Calculated properties

crystal, space group, system, functional, remark, result
magnesium oxide MgO, Fm-3m, "H_i–V_Mg pair, charge +1, spin 1, about Cs symmetry, nucleus: O with 5 Mg at 2.05 to 2.09 Å, 3.03 Å from the atom with the most spin, mean of 2 alike", HSE06 hybrid DFT, "HSE06, which gave the structure, may spread the hole too far", site-projected net spin of p character (PAW sphere) 0.102 electrons
amorphous In-Ga-Zn-O (In:Ga:Zn = 1:3:6), -, "interstitial H (charge 0; as H on metal; nearest metals Zn at 1.7 Å, Zn at 1.7 Å, Zn at 2.8 Å, Zn at 3.0 Å and Zn at 3.1 Å)", LAK on r2SCAN geometries, not checked against measurements; a learned potential made the glass; the structure isn't a minimum in HSE06; this form is never the stable one in HSE06, "square root of the second central moment of the full EPR spectrum due to In, Ga and H hyperfine interactions 7.8 mT; overall ESR hyperfine broadening from In, Ga and H nuclei (standard deviation σ, single dominant nucleus excluded) 2.5 mT; unpaired-spin participation ratio relative to the cell size (about 150 atoms) 0.055"
"w-AlN with 25% Sc on the cation sublattice, ordered as complete columns parallel to c", -, Al36Sc12N48 cell at its equilibrium lattice parameters, DFT (PBEsol), -, "static dielectric constant in the c-plane, strain-clamped 9.64; ε_∥(0) for E ∥ c at fixed strain 12.54"
α-cristobalite SiO2(101) with 4.9 single silanols per nm², -, "reaction O-AlMe(OiPr)* → O-AlMe(OH)* + MeCH=CH2 (alkene elimination; following O-H* + AlMe2(OiPr) → O-AlMe(OiPr)* + CH4; the grafted Al is bonded to one O and one OH of the surface), 1.63 nm² cell", ωB97M-V//r2SCAN+rVV10, not checked against measurements, "energy change of reaction, final state = separated products 1.43 eV; overall reaction energy to separated products, best site found 0.89 eV; reaction energy ΔE before by-product desorption, products adsorbed 0.90 eV; desorption energy E_des (gaseous product) 0.52 eV"
amorphous In-Ga-Zn-O (In:Ga:Zn = 1:1:2), -, "Zn atom (bonded to 4 O at 1.92 to 2.09 Å), defect-free quenched configuration #5", HSE06 on r2SCAN geometries, "such values missed their lab check; a learned potential made the glass; the sign means little, as η is near 1", ⁶⁷Zn quadrupolar coupling constant C_Q -14.8 MHz
niobium rhodium phosphide NbRhP, Pnma, "r2SCAN-relaxed structure, b < a < c", LAK + Boltzmann transport with a constant mean free path, not checked against measurements, "Δρ_⊥/ρ_0 (orbital, averaged over three axes, Bλ = 100 T·nm) 2.1 %; Δρ_⊥/ρ_0 (orbital, averaged over three axes, Bλ = 1000 T·nm) 55 %; relative resistivity change from orbital motion in a longitudinal magnetic field, averaged over three axes at Bℓ = 100 T nm 1.6 %; relative resistivity change from orbital motion in a longitudinal magnetic field, averaged over three axes at Bℓ = 1000 T nm 33 %"
amorphous InGaZnO4 (cooled at 3 K/ps), -, "Ga atom (bonded to 4 O; to 5 O without the defect; 2.45 Å from the defect) at an O vacancy (charge 0; the missing O was bonded to 2 Ga and 2 Zn; nearest metals Ga at 1.5 Å, Zn at 1.8 Å, Zn at 1.9 Å, Ga at 2.4 Å and Zn at 3.5 Å)", r2SCAN meta-GGA, such values missed their lab check; a learned potential made the glass, gallium-71 quadrupolar coupling C_Q -11.9 MHz; EFG tensor asymmetry 0.76
reaction 2 RuH2(PF3)4(g) + 3/2 Si2H6(g) → Ru2Si3(s) + 8 PF3(g) + 13/2 H2(g), -, -, CCSD(T) with measured sublimation enthalpies and rev-vdW-DF2's formation energy of the solid, -, ΔH_r at 298 K 0.50 eV
[MoO2(H3SiO4)(OH)(H2O)2](aq), -, "distorted octahedral, singlet, ligand bound by 1 O, protonated at O ×3; ligand, in any protonation state: silicate", ωB97M-V/SMD//B3LYP-D4 with no outer waters, -, energy of the highest occupied molecular orbital -11.031 eV; ε_LUMO (orbital may be diffuse) 0.146 eV; continuum-model energy of solvation -185.0 kJ mol⁻¹; dipole magnitude 18.24 D
OH-terminated amorphous Al2O3 (7.2 OH nm⁻²), -, "reaction Mo(CO)6 → Mo(CO)5* + CO at a full inhibitor layer of acetic acid (bound by AcOH + OH* → C2H3O2* + H2O; 5.4 per nm²), cell footprint 1.11 nm²", r2SCAN+rVV10, "a surface atom is drawn up, over an unknown barrier; an unconfirmed saddle; one patch of a glass that a learned potential made; the reference layer relaxed to a lower form; the slab has a lower form", QTAIM charge of the reacting O atom at the transition state -1.41 e; QTAIM charge of the reacting Mo atom at the transition state 1.47 e; QTAIM charge of the reacting C atom at the transition state 1.10 e
bare W(110), -, "reaction Mo(cht)(CO)3 → Mo(cht)(CO)2* + CO* (Mo(cht)(CO)3 = tricarbonyl(cycloheptatriene)molybdenum) at a full inhibitor layer of bis(dimethylamino)dimethylsilane (bound by SiMe2(NMe2)2 → SiC4H12N* + C2H6N*; 1.3 per nm²), 1.48 nm² cell, gas at 10 Pa", transition-state theory on rev-vdW-DF2//r2SCAN+rVV10, "not checked against measurements; from a constrained structure, not a true saddle; the inhibitors move aside, over an unknown barrier; the rate leaves out the wait in a deeper state, so may be far too fast; the top may be a constrained point on the way into the layer; with estimated vibrations", k_B T² d ln k/dT for the reaction from the adsorbed state at 250 °C 1.64 eV; log10 of the rate constant from the adsorbed state in s⁻¹ at 250 °C -6.5; log10 of the reaction probability per impingement at T = 250 °C -20.6
amorphous gallium zinc oxide with an atomic Ga:Zn ratio of 1:5, -, "O atom (neighbours Zn at 1.95 Å (which has 4 O), Zn at 2.02 Å (3 O), Zn at 2.05 Å (4 O), Zn at 2.08 Å (4 O); 3.32 Å from the defect) at an O vacancy (charge +1; the missing O was bonded to 4 Zn; nearest metals Zn at 1.8 Å, Zn at 2.0 Å, Zn at 2.2 Å, Zn at 2.7 Å and Zn at 3.6 Å)", HSE06 on r2SCAN geometries, not checked against measurements; a learned potential made the glass; this form is never the stable one in HSE06, ¹⁷O a_iso -27.1 MHz; smallest-magnitude ¹⁷O A-tensor principal component -20.8 MHz; intermediate-magnitude principal value of the ¹⁷O hyperfine tensor -21.4 MHz; oxygen-17 principal hyperfine parameter A of largest magnitude -39.1 MHz
fcc Cu, -, Rh_Cu, DFT (PBEsol), this method missed its lab check, change in defect formation energy at -1.5% volumetric strain under hydrostatic deformation 48 meV; change in defect formation energy at +1.5% volumetric strain under hydrostatic deformation -43 meV; change in defect formation energy at -2% biaxial strain in the (111) plane 90 meV; change in defect formation energy at +2% biaxial strain in the (111) plane -63 meV; ΔE_f at -1% strain under uniaxial stress along [100] 6 meV; ΔE_f at +1% strain under uniaxial stress along [100] -5 meV
rutile-phase TiO2 containing 1 Al in place of Ti and 1 F in place of O per 8 formula units, -, "lowest-energy config. found, fully strained (101) epi film on SnO2, SG P1, ideal rutile a, b, c axes", DFT (PBEsol), the same calculation in PBEsol on the r2SCAN+rVV10 structure missed its lab check; for one orientation of the dopants, "ε_∞,aa 5.61; high-frequency dielectric constant along b 5.55; optical-frequency dielectric constant for E ∥ c 6.94"
fourth transition state in the aqueous cleavage of the Sn-O bond of Sn(CH3)(OH)2-OSn(OH)2CH3 (a cluster model of a tin-oxo resist) by HF2⁻, -, "3 further explicit waters, etchant at 1 mol/L, a path on which the metal first binds the new group; at this point: Sn-O breaks", B3LYP-D4/C-PCM, -, length of the Sn–O bond to the leaving group 2.775 Å; imag. freq. (abs. value) 51 1/cm
BPSG oxide with atomic ratios B/Si = 3/14 and P/Si = 2/14 (simulation cell Si28B6P4O75), -, "reaction Si-O + NH3 → Si-NH2 + H-O of one molecule with one Si-O bond, cleavage of one 1.63 Å bond chosen for a low-lying transition state, between an attacked Si bonded to 4 O and a leaving O bonded to 1 P and 1 Si with a bond angle of 151°", PBE0-D3(BJ) on r2SCAN+rVV10 geometries, the glass is a bond-switching model, "computed zone-center band gap of the bare supercell before adding the molecule 7.81 eV; computed Γ-point band gap of the supercell in the pre-reaction complex 7.66 eV; computed E_LUMO − E_HOMO at Γ for the TS cell 6.60 eV; computed band gap E_g of the simulation cell (Γ point, product) 7.43 eV"
molybdenum deposition via Mo(C6H6)2(g) → Mo(s) + 2 C6H6(g), -, -, ωB97M-V with measured sublimation enthalpies, this method missed its lab check, ΔH_r at 298 K -2.17 eV
LaF3(0001), -, "reaction La* + F* + CH4(g) → La(CH3)* + HF(g) at a top La atom (originally bonded to 9 F), 1.33 nm² cell", HSE06-D3(BJ)//r2SCAN+rVV10, not checked against measurements, ligand-uptake reaction energy 2.88 eV
adatom of aluminum on the C15 Al2Ca(111) surface that ends in a plane of calcium, -, most stable rearrangement of the surface atoms found with 1×1 periodicity, r2SCAN meta-GGA, not checked against measurements; uses lower magnetic states in which it wasn't relaxed; this form of the face wouldn't be stable in equilibrium, "effective formation energy, measured from the perfectly stoichiometric bulk crystal at 300 °C 0.90 eV"
complexation equilibrium [BiCl(H2O)7]²⁺ + Cl⁻ ⇌ [BiCl2(H2O)6]⁺ + H2O in water, -, -, PBE0-D3(BJ)/SMD//B3LYP-D4 with 12 explicit outer waters, the same calculation in ωB97M-V/SMD missed its lab check; the method's mean absolute error on like measurements is 2.2 log units, log10 of the stability constant at 25 °C -0.4
amorphous In-Ga-Zn oxide (In:Ga:Zn = 1:3:2), -, "O atom (bonded to 2 Ga and 1 Zn; 3.52 Å from the defect) at interstitial H (charge -1; as a hydroxyl; nearest metals Zn at 2.5 Å, In at 2.7 Å, Ga at 2.8 Å, In at 2.8 Å and In at 3.0 Å)", r2SCAN meta-GGA, "not checked against measurements; a learned potential made the glass; metals trap two of the electrons, and in HSE06 such forms are almost never as stable as charge +1; includes a lasting rearrangement of the glass; without the cell's charged background, about 0.2 eV higher per unit of positive charge; with the core hole its sign may differ", O 1s XPS binding energy shift (initial-state approximation) referenced to the mean of all O sites in the defect-free film 0.28 eV; initial-state ΔBE(O 1s) vs. the same atom without the defect 0.06 eV
wurtzite Al0.75Sc0.25N with Gd on 4.17% of the cation sites, -, "stress-free, one quasi-random Al34Sc12Gd2N48 cell, uniform polarization reversal through the layered hexagonal structure", r2SCAN meta-GGA, not checked against measurements, "switching barrier E_b 152.5 meV per formula unit; energy of the switched state referenced to the as-built state, dopants staying on the same sites 8.4 meV per formula unit"
amorphous In-Ga-Zn-O (In:Ga:Zn = 2:1:1), -, "O atom (bonded to 3 In; 3.04 Å from the defect) at an O vacancy (charge +2; the missing O was bonded to 3 In; nearest metals In at 2.2 Å, In at 2.5 Å, Ga at 2.7 Å, Zn at 2.7 Å and Zn at 2.8 Å)", r2SCAN meta-GGA, such values missed their lab check; a learned potential made the glass; includes a lasting rearrangement of the glass, ¹⁷O QCC (C_Q) 4.30 MHz; EFG tensor asymmetry 0.53
oxygen vacancy in 3:2:1 amorphous In-Ga-Zn oxide (In:Ga:Zn cation ratio), -, "number of atoms: 174, sample index: 8", HSE06 (relaxed in HSE06) + transition-state theory with r2SCAN prefactors, a learned potential made the glass; not checked against measurements, "effective activation energy of defect diffusion, charge state +2, 100 to 400 °C 1.40 eV; log10 of the Arrhenius prefactor of the diffusivity in cm²/s for charge +2 between 100 and 400 °C -1.7"
monoclinic ZrO2, P21/c, "Os on Zr's site, net spin 1 μB at charge -3 and 0 μB at charge -4, in a metastable form at charge -4", HISS, one charge is never the lowest (negative U); it has rearranged away from the named sites; the host also self-traps holes; such values missed their lab check, "PL FWHM (0 K, hole capture, initial charge -4) 0.52 eV"
gas-phase reaction AlMe2(CH2tBu) → AlMe2 + CH2tBu, -, -, a collision-limit estimate on PBE0-D3(BJ), not checked against measurements, log₁₀ of the upper-bound high-pressure-limit rate coefficient in s⁻¹ at 200 °C -15.0; log₁₀ of the upper-bound high-pressure-limit rate coefficient in s⁻¹ at 300 °C -8.9; log₁₀ of the upper-bound high-pressure-limit rate coefficient in s⁻¹ at 400 °C -4.7
bare (100) face of TiN, -, "(cyclopentadienyl)indium adsorbed, cell footprint 1.16 nm²", transition-state theory on r2SCAN+rVV10, not checked against measurements; its electronic state is in doubt, Arrhenius activation energy for molecular desorption (250 °C) 0.67 eV; log10 of the prefactor of molecular desorption in s⁻¹ at 250 °C 16.0; decadic logarithm of the molecular desorption rate constant in s⁻¹ at 150 °C 8.0; decadic logarithm of the molecular desorption rate constant in s⁻¹ at 250 °C 9.5; decadic logarithm of the molecular desorption rate constant in s⁻¹ at 350 °C 10.5; decadic logarithm of the molecular desorption rate constant in s⁻¹ at 450 °C 11.3
zincblende GaAs, F-43m, "Ir_i, total spin moment of 1 μB in the +2 charge state and 2 μB in the +1 charge state", HISS, "the spin is unsure; from an extrapolated curve; such barriers missed their lab check, and real ones can be far lower", "height of the crossing point above the initial-state minimum in the configuration coordinate diagram, hole capture at q = +1 0.00 eV"
H-covered GaN(0001) with a 2×2 N-adatom reconstruction, -, "reaction B(C2H5)3(g) + H* → B(C2H5)2* + C2H6(g) (exchange with a surface group; the molecule's C atom bonds to the surface group's H atom, and the rest of the molecule stays on the surface) at a surface N adatom, cell cross-section 1.05 nm² parallel to the surface", transition-state theory on RPBE//r2SCAN+rVV10, not checked against measurements; a higher saddle may lie on the way, "log k (base 10, s⁻¹) relative to an intermediate as the starting state, T = 700 °C 6.0; log k (base 10, s⁻¹) relative to an intermediate as the starting state, T = 900 °C 7.2; log k (base 10, s⁻¹) relative to an intermediate as the starting state, T = 1100 °C 8.1"
"acetic acid adsorbed on Ru(0001), with a quarter layer of O in hcp hollows (2×2)", -, molecularly adsorbed at 0.99 per nm², vdW-DF2, not checked against measurements, E_ads (negative for stable adsorption) -0.97 eV
splitting of adsorbed CH2OH into adsorbed CHOH and one hydrogen adatom on the nitrogen-terminated (10-11) plane of epsilon-phase TaN, -, -, optB88-vdW//rev-vdW-DF2, the same calculation in rev-vdW-DF2 missed its lab check, "forward barrier E_a,fwd, referenced to the adsorbed reactant 0.84 eV"
the gas-phase ion-pair formation e⁻ + RuFCl → RuF⁺ + Cl⁻ + e⁻, -, -, ωB97M-V//ωB97X-D3(BJ), not checked against measurements, thermochemical onset at 0 K 8.84 eV